{"formula": "Zn at the Σ5 (310)/[001] symmetric tilt GB in body-centred cubic Mo", "case": "0.78 nm² per solute atom", "xc": "r2SCAN", "remark": "only its sign was checked against measurements", "change in Griffith work of interfacial separation per solute atom (Rice-Wang, negative if embrittling), solute at the energetically preferred site on either fracture surface [eV]": -1.39, "change in work of separation per area, solute in the most favourable surface site on either side of the fracture [J/m^2]": -0.28}
{"formula": "amorphous SiO2 with 4.1 OH per nm²", "case": "H2O adsorbed on a full inhibitor layer of methanesulfonic acid (bound by MeSO3H + OH* → CH3SO3* + H2O; 3.4 per nm²), 1.45 nm² cell", "xc": "r2SCAN+rVV10", "remark": "one patch of a glass that a learned potential made; the slab has a lower form", "nearest-neighbour distance from the molecule's H to surface O [angstrom]": 1.99, "Bader charge of the adsorbate [e]": -0.01}
{"formula": "cleavage of free FeI(CO)3⁺ into FeI(CO)2 and CO with the charge remaining on FeI(CO)2", "xc": "ωB97M-V//ωB97X-D3(BJ)", "remark": "not checked against measurements; far from the other functionals; a ground state's spin is unsure", "dissociation energy D_0 [eV]": 0.80}
{"formula": "free-standing (001) slab of polar orthorhombic (Pca21) Hf0.5Zr0.5O2 with 12 cation layers", "case": "c-axis polarization, plane-by-plane Hf/Zr alternation, 1×2 surface supercell, 1 extra O²⁻ on the positive surface and as many missing from the negative surface per 53 Å²", "xc": "r2SCAN+rVV10", "remark": "not checked against measurements", "cation interlayer relaxation Δd_7,8 vs. bulk (counted from the P+ surface) [%]": -0.1, "cation interlayer relaxation Δd_8,9 vs. bulk (counted from the P+ surface) [%]": -0.1, "cation interlayer relaxation Δd_9,10 vs. bulk (counted from the P+ surface) [%]": 0.0, "cation interlayer relaxation Δd_10,11 vs. bulk (counted from the P+ surface) [%]": 0.5, "cation interlayer relaxation Δd_11,12 vs. bulk (counted from the P+ surface) [%]": 7.3}
{"formula": "a single Pt adatom on W(110)", "case": "unreacted with the surface", "xc": "r2SCAN+rVV10", "remark": "this method missed its lab check", "energy required to remove the adatom from the surface to vacuum as a free atom [eV]": 6.88}
{"formula": "HN(CH3)2 adsorbed on Al/Ir-terminated IrAl(110)", "xc": "r2SCAN+rVV10//rev-vdW-DF2", "remark": "the same calculation in rev-vdW-DF2 missed its lab check", "adsorption energy, with more negative values meaning stronger binding [eV]": -1.29, "formation energy referenced to gas-phase CH4, NH3 and H2 [eV]": 0.82}
{"formula": "zinc blende gallium(III) arsenide", "case": "B_As center, defect charge -2, conc. 1E20 cm-3, temp. 300 K, relaxation-time approx., w/o free-carrier scattering", "xc": "PBEsol (partly with r2SCAN force constants) + T-matrix and Boltzmann transport", "remark": "the same calculation in r2SCAN missed its lab check on dopants that give free carriers; the defect's scattering is probably a little low", "upper cutoff frequency for 50% of the cumulative phonon thermal conductivity [THz]": 1.4, "MFP below which phonons contribute 50% of the lattice thermal conductivity [nm]": 260}
{"formula": "Si(111), with one H on each top Si atom", "case": "etch step (*Si)GeH(OH)2 → *SiH + Ge(OH)2(g) (Ge(OH)2 leaving), 1.15 nm² cell", "xc": "rev-vdW-DF2//r2SCAN+rVV10", "remark": "r2SCAN+rVV10 missed its lab check on desorption", "ΔE to the separated products [eV]": 0.46, "ΔE_des of the gaseous product [eV]": 0.18}
{"formula": "Σ7 (321)[-111] symmetric tilt grain boundary in rock-salt HfN", "xc": "PBEsol", "remark": "not checked against measurements", "EGB [J/m^2]": 2.352}
{"formula": "reaction Ge(GeH3)F2-GeH3 + OH⁻ (Ge-Ge cleavage, aqueous, Ge cluster model)", "case": "1 M etchant, 3 more waters treated explicitly, associative channel", "xc": "r2SCAN-D4/SMD//B3LYP-D4", "remark": "this method missed its lab check; no saddle was found, so a constrained structure stands in for it; in ωB97M-V/SMD it lies below a neighboring minimum, so is no barrier from that side", "Gibbs energy of activation Δ‡G for TS1 measured from the isolated reactants (formation of the Ge-O bond, 25 °C) [kJ mol⁻¹]": 25.9}
{"formula": "a shorted capacitor of polar (Pca21) Hf0.5Zr0.5O2 (001) between Mo(110) electrodes", "case": "8 cation planes thick, ordered alloy, bcc Mo strained to fit the film, abrupt single-domain model, polarization counted from cubic fluorite, with Ta in place of all the outermost cations and 1/2 O added for each outermost cation at its top interface, polarized away from the top interface", "xc": "LDA on r2SCAN+rVV10 geometries", "remark": "not checked against measurements", "shift in the top-electrode electron injection barrier, referenced to the stoichiometric interface [eV]": 0.38}
{"formula": "IGZO (ZnInGaO4)", "sg": "R3m", "case": "N_O center, ordered structure, O site coordinated by 3 Ga and 1 Zn, -1 charge state, electron-phonon scattering neglected, defect concentration 1×10²⁰ cm⁻³", "xc": "PBEsol (partly with r2SCAN force constants) + T-matrix and Boltzmann transport", "remark": "the same calculation in r2SCAN missed its lab check on dopants that give free carriers; the defect's scattering is probably a little low; the real, disordered material conducts heat much less well", "average defect scattering rate of 0.5 THz phonons from the force-constant difference alone [ns⁻¹]": 0.0053, "average defect scattering rate of 1 THz phonons from the force-constant difference alone [ns⁻¹]": 0.077, "average defect scattering rate of 1.5 THz phonons from the force-constant difference alone [ns⁻¹]": 0.39, "average defect scattering rate of 2 THz phonons from the force-constant difference alone [ns⁻¹]": 2.3, "average defect scattering rate of 3 THz phonons from the force-constant difference alone [ns⁻¹]": 9.1, "average defect scattering rate of 4 THz phonons from the force-constant difference alone [ns⁻¹]": 17}
{"formula": "a-Ga2O3", "case": "O atom (bonded to 3 Ga; 2.42 Å from the defect) at an O vacancy holding one H (charge -1; as H on metal; the missing O was bonded to 3 Ga; nearest metals Ga at 1.3 Å, Ga at 1.6 Å, Ga at 2.6 Å, Ga at 3.5 Å and Ga at 3.5 Å)", "xc": "LAK on r2SCAN geometries", "remark": "such values missed their lab check; a learned potential made the glass; metals trap two of the electrons, and in HSE06 such forms are almost never as stable as charge +1", "nuclear quadrupole coupling constant C_Q of ¹⁷O [MHz]": 5.52}
{"formula": "amorphous In-Ga-Zn-O (In:Ga:Zn = 3:1:2)", "case": "O atom (neighbours Zn at 1.87 Å (which has 3 O), Ga at 1.87 Å (5 O), In at 2.08 Å (5 O); 2.66 Å from the defect) at an O vacancy holding one H (charge +1; as H on metal; the missing O was bonded to 3 In and 1 Zn; nearest metals Zn at 2.0 Å, In at 2.2 Å, In at 2.5 Å, In at 2.5 Å and In at 3.6 Å)", "xc": "LAK on r2SCAN geometries", "remark": "such values missed their lab check; a learned potential made the glass", "nuclear quadrupole coupling constant C_Q of ¹⁷O [MHz]": 5.20, "quadrupolar asymmetry parameter ηQ": 0.63}
{"formula": "GaF3(01-12) at its fivefold site", "case": "top Ga atom (originally bonded to 5 F) carrying 2 acac (the surface has 2 F fewer), 2.01 nm² cell", "xc": "r2SCAN+rVV10", "remark": "a state may be metastable", "atomic charge of Ga from Bader analysis [e]": 2.21, "summed ligand Bader charge [e]": -1.18, "outward atomic displacement of Ga [angstrom]": 0.35, "shortest bond length between the Ga atom and the surface [angstrom]": 1.87, "residual coordination number of the Ga atom to the surface": 4}
{"formula": "CH3Br on N/Ti-terminated TiN(100)", "xc": "detailed balance with unit sticking on r2SCAN+rVV10//rev-vdW-DF2", "remark": "the same calculation in rev-vdW-DF2 missed its lab check on binding energies", "log₁₀ of the desorption rate coefficient in s⁻¹ at 200 °C": 9.4, "log₁₀ of the desorption rate coefficient in s⁻¹ at 300 °C": 10.3, "log₁₀ of the desorption rate coefficient in s⁻¹ at 400 °C": 10.9}
{"formula": "gas-phase dissociative electron attachment e⁻ + MgCl(NHtBu) → Mg(NHtBu) + Cl⁻", "xc": "ωB97M-V//ωB97X-D3(BJ)", "remark": "not checked against measurements", "thermochemical threshold Eth(0 K) [eV]": 1.39}
{"formula": "gaseous CrS2⁺", "case": "quartet, rearranged, cation of: chromium disulfide", "xc": "ωB97X-D3(BJ)", "zero-point energy correction [eV]": 0.083}
{"formula": "gaseous HfF4(NH3)", "case": "name: amminetetrafluorohafnium", "xc": "ωB97M-V without VV10//ωB97X-D3(BJ)", "molecular dipole moment [D]": 5.60}
{"formula": "wurtzite gallium(III) nitride", "sg": "P6_3mc", "case": "Cr_Ga center, isotropic average, defect density 1e20 cm-3, +1 charge state, 2 unpaired spins, electron-phonon scattering not included", "xc": "HSE06 (partly with r2SCAN force constants) + T-matrix and Boltzmann transport", "remark": "the same calculation in r2SCAN missed its lab check on dopants that give free carriers; the defect's scattering is probably a little low; leaves out scattering by the defect's spin or reorientation; the change in the bonds probably reaches beyond the atoms calculated; from a small supercell, whose images affect the defect strongly", "phonon thermal conductivity at 300 K with defect-induced force-constant changes but no mass difference [W m-1 K-1]": 203}
{"formula": "adsorbed IrF2 on Ir(211)", "xc": "rev-vdW-DF2", "remark": "some starts fell apart, so it may be short-lived", "shortest adsorbate-surface Ir-Ir bond length [angstrom]": 2.52, "minimum adsorbate–surface F–Ir distance [angstrom]": 2.16, "longest Ir–F bond in the adsorbed species [angstrom]": 2.14}
{"formula": "zirconium(II) bromide (ZrBr2)", "sg": "R-3", "xc": "rev-vdW-DF2", "remark": "not checked against measurements; has imaginary modes; open d shells are described poorly without a U", "ΔHf(298 K) from Zr(s) and Br2(g, 1 bar), harmonic approximation [eV atom⁻¹]": -1.465}
{"formula": "a-SiOCN containing 11 at.% H (Si40O40N18C10H14 cell)", "case": "reaction Si-N + NH3 → Si-NH2 + H-N of one molecule with one Si-N bond, single site picked for low TS energy, d(Si–N) = 1.8 Å, attacked Si coordination 1 O + 2 N + 1 C, leaving N coordination 3 Si, ∠Si–N–Si = 111° and 131° from that bond", "xc": "r2SCAN on r2SCAN+rVV10 geometries", "remark": "not checked against measurements; the glass is a bond-switching model; other bonds change too", "E(pre-reaction complex) − E(empty glass) − E(free molecule) [eV]": -0.11}
{"formula": "organosilicate glass (SiCOH) with CH2 as a quarter of its bridges (modelled as Si32C16O48H32)", "case": "reaction Si-C + HCl → Si-Cl + H-C of one molecule with one Si-C bond, at one 1.9 Å bond picked for a low product, with the attacked Si bonded to 1 O and 3 C, and the leaving C to 2 H and 2 Si at angles of 108°, 109° and 117° to the bond", "xc": "transition-state theory on r2SCAN+rVV10", "remark": "not checked against measurements; the glass is a bond-switching model; no tunnelling or back reaction", "log10 of the frequency factor in s⁻¹ at 900 °C, zero-point term included": 13.4}
{"formula": "Si0.5Ge0.5(100)-(2×1), with one H on each dimer atom", "case": "etch step (*Ge)2(*SiH)GeF + HF(g) + H2O(g) → (*Ge)(*SiH)GeF2 + *GeH + H2O(g) (HF breaking the Ge-Ge back bond, with H2O as the proton's relay), 1.22 nm² cell", "xc": "r2SCAN+rVV10", "remark": "one random arrangement of the alloy", "lower bound on the imaginary frequency of the transition state [cm⁻¹]": 773}
{"formula": "Al(111) with a terrace Br coverage of 3.6 nm⁻²", "case": "etch step *AlBr + *Br → AlBr2(g) (the Al is an adatom, and takes Br from the terrace), surface unit cell of 1.10 nm²", "xc": "r2SCAN+rVV10", "remark": "not checked against measurements; another form of the site takes a further ligand with no barrier; the open-shell product is less sure", "ΔE to the separated products [eV]": 1.87}
{"formula": "B/P co-doped amorphous silica (3 B and 2 P per 14 Si, Si28B6P4O75 supercell)", "case": "reaction B-O + HF → B-F + H-O of one molecule with one B-O bond, one typical scissile bond of 1.35 Å, first coordination shell of the attacked B: 3 O, of the leaving O: 1 B and 1 Si subtending 142°", "xc": "rev-vdW-DF2 on r2SCAN+rVV10 geometries", "remark": "the same calculation in r2SCAN+rVV10 missed its lab check on reaction energies; the glass is a bond-switching model", "product-state energy with the free molecule plus empty glass as the zero of energy (negative = more stable) [eV]": -0.32}
{"formula": "the gas-phase reaction Rh(EtCp)(chd) → Rh(EtCp) + chd", "case": "chd: 1,3-cyclohexadiene", "xc": "PBE0-D3(BJ)", "minimum Rh-C distance to the leaving ligand in the reactant [angstrom]": 2.088, "largest Rh-C separation between the centre and the leaving ligand in the reactant [angstrom]": 2.126, "total Mayer-Wiberg bond order to the leaving ligand": 1.83, "total Bader charge of the departing ligand in the reactant complex [e]": -0.23, "electronic dissociation energy to unrelaxed fragments [kJ mol⁻¹]": 522}
{"formula": "gaseous YCl2I", "case": "name: dichloroiodoyttrium", "xc": "ωB97M-V//ωB97X-D3(BJ)", "Y 4d weight in the excess-electron MO of the relaxed anion [%]": 41, "Y 5s weight in the excess-electron MO of the relaxed anion [%]": 40, "fraction of the relaxed anion's excess-electron orbital outside the occupied free-atom shells [%]": 18, "RMS radius of the excess-electron orbital in the relaxed anion [angstrom]": 2.1}
{"formula": "Be + Pb system (two neutral atoms in free space)", "case": "lowest-energy state found, separate α and β spatial orbitals", "xc": "scalar-relativistic r2SCAN", "⟨S²⟩ value at R = 1.6 Å": 2.09, "⟨S²⟩ value at R = 1.8 Å": 2.08, "⟨S²⟩ value at R = 2 Å": 2.08, "⟨S²⟩ value at R = 2.2 Å": 2.10}
{"formula": "MeOH adsorbed on bare bixbyite Y2O3(111)", "case": "undissociated, 0.52 molecules/nm²", "xc": "HSE06-D3//r2SCAN+rVV10", "remark": "at best metastable, as a reacted form is lower in r2SCAN+rVV10", "Ead (negative values indicate attraction to the surface) [eV]": -1.12}
{"formula": "indium-doped TiO2 anatase (2 In in place of titanium and 1 vacant oxygen site in 24 formula units)", "case": "lowest-energy configuration found, zero stress, space group Pmm2, ideal anatase axes a ≤ b", "xc": "PBEsol", "remark": "not checked against measurements; the cell is polar, so this may be a frozen ferroelectric's response; includes local shifts around the defects", "P_ion (formal charges) [μC/cm2]": 1.3}